{"formula": "tetragonal YNb2Ge2", "sg": "I4/mmm, #139", "xc": "HSE12s", "lowest optical phonon at the zone centre (negative if imaginary) [cm⁻¹]": 142.1}
{"formula": "hexagonal Mo2P3", "sg": "P-6m2, #187", "case": "(0001) biaxial strain, ε = +2.25%", "xc": "WC", "density of states within about 0.2 eV of the Fermi level [states/eV per atom]": 0.206}